r²SCAN+rVV10//rev-vdW-DF2 gives WOCl4 adsorbed on Si-terminated tetragonal WSi2(112) precovered with 4.8 CH3 per nm² (1.24 nm² cell) (remark: the same calculation in rev-vdW-DF2 missed its lab check on clean surfaces; includes a transfer of charge that depends on the cell, and is probably overstated) an adsorption energy (negative if bound) of -0.86 eV.
optB88-vdW//rev-vdW-DF2 gives RuF5 adsorbed on Ru/Si-terminated CsCl-type RuSi(110) precovered with 3.1 N(CH3)2 per nm² (0.97 nm² cell) (remark: the same calculation in rev-vdW-DF2 missed its lab check on clean surfaces; an adsorbed state may be short-lived) an adsorption energy (negative if bound) of -4.76 eV.
RPBE//rev-vdW-DF2 predicts that SiH₄ on the Si-terminated TiSi₂(111) slab (Strukturbericht C54, initial I adatom density 6.6 per nm²) (1.36 nm² cell) (remark: the same calculation in rev-vdW-DF2 missed its lab check on clean surfaces; the surface itself rearranges; an adsorbed state may be short-lived) has an adsorption energy (negative if bound) of 0.12 eV.
r²SCAN+rVV10 gives SiMe3Cl adsorbed on bare α-Al2O3(1-102) (coverage 0.82 per nm², intact) (remark: not checked against measurements; at best metastable, as a reacted form is lower in r2SCAN+rVV10) an adsorption energy (negative if bound) of -0.91 eV.
r²SCAN+rVV10//rev-vdW-DF2 gives CH₃C(CH₂)CH₃* on Al/Cu-terminated θ-CuAl₂(101) (remark: the same calculation in rev-vdW-DF2 missed its lab check) an adsorption energy (negative if bound) of -0.57 eV and a formation energy (against CH4(g) and H2(g)) of 3.13 eV.
r²SCAN+rVV10 predicts that BCl₃ on Pt(111) precovered with 0.25 ML O in fcc sites, (2×2) cell (coverage 0.94 per nm², intact) (remark: not checked against measurements; partly dissociated, with a bond stretched by over 18%; a bond of the surface opens) has an adsorption energy (negative if bound) of -1.88 eV.
optB88-vdW//rev-vdW-DF2 gives SiH3Cl adsorbed on Si-terminated tetragonal MoSi2(112) precovered with 1.8 C6H6 per nm² (1.65 nm² cell) (remark: the same calculation in rev-vdW-DF2 missed its lab check on clean surfaces) an adsorption energy (negative if bound) of -0.53 eV.
ωB97M-V//r²SCAN+rVV10 predicts that acetic acid adsorbed on AlN(0001), with three F for every four top Al atoms (coverage 1.00 per nm², intact) (remark: not checked against measurements; the slab has an unscreened polarization field; a bond of the surface opens) has an adsorption energy (negative if bound) of -2.95 eV.
optB88-vdW//rev-vdW-DF2 predicts that AlH3(N(CH3)3) adsorbed on Ir(111) precovered with 2.5 Me-amd per nm² (1.61 nm² cell, Me-amd: N,N'-dimethylacetamidinate) (remark: the same calculation in rev-vdW-DF2 missed its lab check on clean surfaces; it may split as it lands) has an adsorption energy (negative if bound) of -3.34 eV.
r²SCAN+rVV10//rev-vdW-DF2 gives SiCl3F adsorbed on Si-terminated ZrSi2(021) (axes c < a < b) (remark: the same calculation in rev-vdW-DF2 missed its lab check) an adsorption energy (negative if bound) of -0.37 eV and a formation energy (against HF(g), SiH4(g), HCl(g) and H2(g)) of -4.23 eV.
RPBE//rev-vdW-DF2 gives Al(N(CH3)2)2(dmap) adsorbed on Al/Cu-terminated η2-CuAl(001) (axes b < c < a) (dmap: 1-dimethylamino-2-propoxide) (remark: the same calculation in rev-vdW-DF2 missed its lab check) an adsorption energy (negative if bound) of -0.91 eV and a formation energy (against Al(s), CH4(g), H2O(g), NH3(g) and H2(g)) of 8.01 eV.
r²SCAN+rVV10//rev-vdW-DF2 gives Mo(C₆H₆)(CO)₃ adsorbed on the Mo(110) surface precovered with 9.1 × 10^14 CO/cm² (1.75 nm² cell) (remark: the same calculation in rev-vdW-DF2 missed its lab check on clean surfaces) an adsorption energy (negative if bound) of -5.34 eV.